According to PBEsol, LiLuCl<sub>4</sub> (I4<sub>1</sub>/a) has an enthalpy of formation of -2.10 eV/atom.
According to r²SCAN, HfZr2S2Te3Se (P1) (remark: doubtful: it includes the strain energy of another functional's geometry) has an enthalpy of formation of -1.38 eV/atom.
According to LDA, La<sub>3</sub>Cu<sub>4</sub>In<sub>4</sub> (I-43m) (remark: doubtful: it includes the strain energy of another functional's geometry) has an enthalpy of formation of -0.29 eV/atom.
At the SevenNet-0 (machine-learned potential) level, Ag<sub>2</sub>InGaSe<sub>4</sub> (P-3m1) shows an enthalpy of formation of -0.28 eV/atom.
At the rVV10 level, C<sub>6</sub>H<sub>4</sub>F<sub>8</sub>N<sub>2</sub>O<sub>6</sub> (P-1) shows an enthalpy of formation of -0.84 eV/atom.
According to MS2, Ti2PSb (P63/mmc) has an enthalpy of formation of -0.94 eV/atom.
At the PET-OMat-S (machine-learned potential) level, Pb<sub>2</sub>H<sub>3</sub>Cl (P-3m1) shows an enthalpy of formation of 0.00 eV/atom.
At the PBE level, Tb3Co2Ga5Si4 (Immm) shows an enthalpy of formation of -0.52 eV/atom.
According to r²SCAN, CrRh<sub>12</sub>Zn<sub>3</sub> (P4/mmm) (remark: doubtful: it includes the strain energy of another functional's geometry) has an enthalpy of formation of -0.13 eV/atom.
At the N12 level, Be<sub>2</sub>SnGePAs<sub>3</sub> (P1) (remark: doubtful: it includes the strain energy of another functional's geometry) shows an enthalpy of formation of -0.15 eV/atom.
At the SevenNet-0+D3(BJ) (machine-learned potential) level, Y<sub>4</sub>HfSi<sub>3</sub>O<sub>14</sub> (R-3m) shows an enthalpy of formation of -3.31 eV/atom.
At the SevenNet-0 (machine-learned potential) level, BaMg<sub>2</sub>La (Fm-3m) shows an enthalpy of formation of -0.02 eV/atom.